Computed values

When a bilayer of MoSSe (Se-Mo-S from the bottom) on WSe2 midway between AbA BaB and AbA CbC stacking (sites lettered from the bottom, anions in capitals, strained to a common lattice) is calculated with RPA@PBEsol on r²SCAN+rVV10 geometries (remark: not checked against measurements; sensitive to the layer spacing, which this method didn't relax), the energy relative to AbA BaB stacking is 24.66 meV per unit cell.